Simulation summary

Within TASK on r²SCAN geometries, Si3Ge (P-4m2) doped to a level of 2.5×10²⁰/cm³ by replacing 2.08% of its Ge with P (ordered alloy, periodic dopants in charge state q = 0, undoped lattice parameters from r2SCAN, w/o SOC) (remark: not checked against measurements) is found to have a dopant scattering potential for electrons (rms matrix element times cell volume, between states 0.38 Å⁻¹ apart and 0.18 eV from the band edge) of 69 eV Å³.
Within HSE06 on r²SCAN geometries, ZnO (P63mc) with Al on 6.25% of the Zn sites (2.6×10²¹ cm⁻³) (periodic array of neutral dopants, at the undoped r2SCAN lattice, no spin-orbit coupling) (remark: not checked against measurements) is found to have a dopant scattering potential for electrons (rms matrix element times cell volume, between states 0.60 Å⁻¹ apart and 1.05 eV from the band edge) of 25 eV Å³.
Within r²SCAN, heavily antimony-doped 3C-SiC (F-43m) with 0.926% carbon-site substitution (4.5×10²⁰ cm⁻³) (non-SOC calculation, ordered array of neutral impurities, host at its undoped r2SCAN lattice constants) (remark: not checked against measurements) is found to have a dopant scattering potential for electrons (rms matrix element times cell volume, between states 1.44 Å⁻¹ apart and 0.00 eV from the band edge) of 140 eV Å³.
Within r²SCAN, diamond-structure Ge (Fd-3m) in which Te replaces 1.56% of the atoms (N_Te = 6.8×10²⁰ cm⁻³) (periodic neutral impurities, r2SCAN lattice of the undoped host, spin-orbit coupling neglected, conduction band minimum taken at the L point) (remark: not checked against measurements) is found to have a dopant scattering potential for electrons (rms matrix element times cell volume, between states 0.96 Å⁻¹ apart and 0.02 eV from the band edge) of 52 eV Å³.
Si (Fd-3m) with Sb on 0.781% of the Si sites (3.9×10²⁰ cm⁻³) (periodic array of neutral dopants, at the undoped r2SCAN lattice, no spin-orbit coupling) was studied in r²SCAN (remark: not checked against measurements), where its dopant scattering potential for electrons (rms matrix element times cell volume, between states 0.58 Å⁻¹ apart and 0.04 eV from the band edge) equals 7 eV Å³.
InAs (F-43m) with Te replacing 3.12% of the As atoms (5.6×10²⁰ cm⁻³) (non-SOC calculation, ordered array of charge-neutral dopants, undoped r2SCAN+rVV10 cell parameters) was studied in r²SCAN (remark: not checked against measurements), where its dopant scattering potential for electrons (rms matrix element times cell volume, between states 0.90 Å⁻¹ apart and 1.27 eV from the band edge) equals 46 eV Å³.
Within TASK on r²SCAN geometries, Te-doped Si (Fd-3m, 3.12 at.% substitutional Te, 1.5×10²¹ cm⁻³) (non-SOC calculation, ordered array of neutral impurities, host at its undoped r2SCAN lattice constants) (remark: not checked against measurements) is found to have a dopant scattering potential for electrons (rms matrix element times cell volume, between states 1.15 Å⁻¹ apart and 0.13 eV from the band edge) of 88 eV Å³.
heavily doped InGaZnO4 (R3m) in which 1.4×10²¹ silicon atoms per cm³ replace 11.1% of the zinc atoms (ordered uncharged dopants in a crystal with separate gallium and zinc layers, r2SCAN-optimized lattice of the undoped material, spin-orbit effects ignored) was studied in HSE06 on r²SCAN geometries (remark: not checked against measurements), where its dopant scattering potential for electrons (rms matrix element times cell volume, between states 0.73 Å⁻¹ apart and 1.51 eV from the band edge) equals 17 eV Å³.